DFT results

The Sc_Hf–H_i complex in ferroelectric orthorhombic hafnium dioxide (defect charge -1, electron spin 1/2, point symmetry ~C1) was studied in PBEsol on HSE06 geometries (remark: this charge is never the stable one; the electron may be partly the host's own), where its integrated spin density summed over all H sites equals 0.23 electrons, its integrated spin density summed over all Hf sites equals 0.44 electrons, its integrated spin density summed over all O sites equals 0.33 electrons and its integrated spin density summed over all Sc sites equals 0.01 electrons.